Formula, Theory, Remark, Result
Nb3Zr gate electrode on amorphous HfSiO4, r²SCAN with HSE06 band edges, a learned potential made the glass; doubtful, ΦBp 4.816 eV
CaPb gate electrode on amorphous HfO2, r²SCAN with HSE06 band edges, a learned potential made the glass; doubtful, ΦBp 4.57 eV
MgNb gate electrode on amorphous SiO2, r²SCAN with HSE06 band edges, a learned potential made the glass; doubtful, ΦBp 5.741 eV
"crystalline Cr gate electrode on amorphous HfSiO4, with 7 interfacial O atoms per nm²", r²SCAN with HSE06 band edges, a learned potential made the glass; doubtful, ΦBp 3.754 eV
crystalline MgW gate electrode on amorphous ZrO2, r²SCAN with HSE06 band edges, a learned potential made the glass; doubtful, ΦBp 4.284 eV
crystalline Ti3Ta gate electrode on amorphous ZrO2, r²SCAN with HSE06 band edges, a learned potential made the glass; doubtful, ΦBp 4.25 eV
amorphous B2Sr2O5/4H-SiC gate stack, r²SCAN with hybrid band edges, a learned potential made the glass, valence-band offset ΔEv (barrier for holes) 2.858 eV
HfMo gate electrode on amorphous HfO2, r²SCAN with HSE06 band edges, a learned potential made the glass; doubtful, ΦBp 4.366 eV
Fm-3m Ag(111) on R3c BiAlO3(11-20), r²SCAN+rVV10 with HSE06 band edges, this method failed a lab check: a barrier's change between two metals on one substrate, ΦBp 2.79 eV
crystalline ZrN on amorphous Al2O3 with 4.5 O/nm² between them, r²SCAN with HSE06 band edges, a learned potential made the glass; doubtful, ΦBp 3.807 eV
CuTi gate electrode on amorphous SiO2, r²SCAN with HSE06 band edges, a learned potential made the glass; doubtful, ΦBp 5.368 eV
monolayer PbI2 contacted by Rh (100), r²SCAN+rVV10 with HSE06 band edges, "the sheet didn't stay whole; this method failed a lab check: a barrier's change between two contacts, against spectra", ΦBp 1.294 eV
amorphous Al0.7Si0.3O0.66N0.66 on GaN, r²SCAN with hybrid band edges, a learned potential made the glass, valence-band offset ΔEv (barrier for holes) 0.245 eV
largely disordered Ba3Ir gate electrode on amorphous HfO2, r²SCAN with HSE06 band edges, a learned potential made the glass; doubtful, ΦBp 4.672 eV
monolayer PbI2 contacted by TiSe2, r²SCAN+rVV10 with HSE06 band edges, "this method failed a lab check: a barrier's change between two contacts, against spectra", ΦBp 1.364 eV
CoMg on amorphous ZrO2, r²SCAN with HSE06 band edges, a learned potential made the glass; doubtful, ΦBp 4.333 eV
"crystalline HfC gate electrode on amorphous Al2O3, with 7 interfacial O atoms per nm²", r²SCAN with HSE06 band edges, a learned potential made the glass; doubtful, ΦBp 4.167 eV
Al3Cd gate electrode on amorphous ZrO2, r²SCAN with HSE06 band edges, a learned potential made the glass; doubtful, ΦBp 4.297 eV
"crystalline Nb3Be gate electrode on amorphous HfO2, with 7 interfacial O atoms per nm²", r²SCAN with HSE06 band edges, a learned potential made the glass; doubtful, ΦBp 4.117 eV
"crystalline PtTa gate electrode on amorphous HfSiO4, with 4.5 interfacial O atoms per nm²", r²SCAN with HSE06 band edges, a learned potential made the glass; doubtful, ΦBp 3.654 eV
monolayer PbI2 contacted by 1T-TaS2, r²SCAN+rVV10 with HSE06 band edges, "this method failed a lab check: a barrier's change between two contacts, against spectra", ΦBp 1.544 eV
amorphous Zr0.6Al0.4O1.1N0.47/4H-SiC gate stack, r²SCAN with hybrid band edges, a learned potential made the glass, valence-band offset ΔEv (barrier for holes) 1.158 eV
crystalline Mo3YN4 gate electrode on amorphous ZrO2, r²SCAN with HSE06 band edges, a learned potential made the glass; doubtful, ΦBp 4.116 eV
"crystalline Au3Ni gate electrode on amorphous HfO2, with 4.5 interfacial O atoms per nm²", r²SCAN with HSE06 band edges, a learned potential made the glass; doubtful, ΦBp 1.638 eV
Zr3Cu gate electrode on amorphous SiO2, r²SCAN with HSE06 band edges, a learned potential made the glass; doubtful, ΦBp 5.715 eV
Re3Rh gate electrode on amorphous ZrO2, r²SCAN with HSE06 band edges, a learned potential made the glass; doubtful, ΦBp 3.625 eV
largely disordered PtZr on amorphous HfSiO4, r²SCAN with HSE06 band edges, a learned potential made the glass; doubtful, ΦBp 4.836 eV
"crystalline Zr3TiN4 gate electrode on amorphous HfSiO4, with 7 interfacial O atoms per nm²", r²SCAN with HSE06 band edges, a learned potential made the glass; doubtful, ΦBp 3.948 eV
crystalline Lu gate electrode on amorphous ZrO2, r²SCAN with HSE06 band edges, a learned potential made the glass; doubtful, ΦBp 4.395 eV
amorphous Be0.8La0.2O1.1 on GaN, r²SCAN with hybrid band edges, a learned potential made the glass, valence-band offset ΔEv (barrier for holes) 1.44 eV
"largely disordered CdV gate electrode on amorphous HfO2, with 2 interfacial O atoms per nm²", r²SCAN with HSE06 band edges, a learned potential made the glass; doubtful, ΦBp 3.884 eV
monolayer BiOBr contacted by Al (100), r²SCAN+rVV10 with HSE06 band edges, "this method failed a lab check: a barrier's change between two contacts, against spectra", ΦBp 3.418 eV